DFT results

K4Ac3CdO8 (C2/m, monoclinic) by DFT (r2SCAN) -> Fermi-level DOS including spin-orbit effects 0.55 per eV per atom